| Crystal | Case | Theory | Remark | Result |
|---|---|---|---|---|
| freestanding HfO$_2$ membrane with (100) faces and 6 cation layers, derived from the centrosymmetric Pbcn polymorph | hkl in the 4.9 × 5.7 × 5.2 Å cell setting, 1 H$_2$O/30 Å² adsorbed on each face | r2SCAN+rVV10 | not checked against measurements | mean cation Bader charge in cation layer 1 (counted from the surface, mean of both faces) 2.62 e; mean cation Bader charge in cation layer 2 (counted from the surface, mean of both faces) 2.66 e; mean cation Bader charge in cation layer 3 (counted from the surface, mean of both faces) 2.66 e |
| free-standing Hf$_{0.5}$Zr$_{0.5}$O$_2$ slab (parent phase: tetragonal P42/nmc, orientation: (110), cation layers: 6) | hkl for a 3.6 × 3.6 × 5.2 Å cell, Hf/Zr planes alternating, 1 × (O → 2 Cl) per face per 26 Å² | r2SCAN+rVV10 | not checked against measurements; the film left that phase as it relaxed, and what it became depends on the search | mean cation Bader charge in cation layer 1 (counted from the surface, mean of both faces) 2.57 e; mean cation Bader charge in cation layer 2 (counted from the surface, mean of both faces) 2.67 e; mean cation Bader charge in cation layer 3 (counted from the surface, mean of both faces) 2.67 e |
| M-phase (P21/c) ZrO$_2$ (011) film with 8 layers of metal ions and vacuum on both sides | 1 O per face in a 38 Å² surface unit cell, each replaced with 2 Cl | r2SCAN+rVV10 | not checked against measurements | mean cation Bader charge in cation layer 1 (counted from the surface, mean of both faces) 2.61 e; mean cation Bader charge in cation layer 2 (counted from the surface, mean of both faces) 2.66 e; mean cation Bader charge in cation layer 3 (counted from the surface, mean of both faces) 2.68 e; mean cation Bader charge in cation layer 4 (counted from the surface, mean of both faces) 2.67 e |